Sb2O3 (Pccn), Mg on Sb's site, in the growth that favours it most; r2SCAN with HSE06 band edges (remark: further charges may be stable); formation energy with the Fermi level at midgap: 1.22 eV
Be₂GeSiN₄ (110) (I4̄), BeSiN₂ termination above BeGeN₂, from the bulk band edges; DFT (r2SCAN); ionization potential: 6.94 eV
Zr₂Ru₃Sb₂ (011̄5) (R3m), Ru termination above Zr and Ru and, on the other side, Sb termination above Ru; DFT (r2SCAN); mean surface excess energy per unit area: 2.00 J/m2; half the trace of the mean surface stress tensor (tensile positive): 1.4 N/m
CsTmZnTe3 (Cmcm), (001) surface, ending in half a plane of CsZnTe over Te, from the bulk band edges; hybrid DFT (HSE06) (remark: 4f levels left out); conduction band minimum below the vacuum level: 2.58 eV